vdW-DF-C09 predicts that VMoW2S8 (#25) (ε_[001] = +1%, uniaxial) has a density of states within about 0.4 eV of the Fermi level of 0.238 states/eV per atom.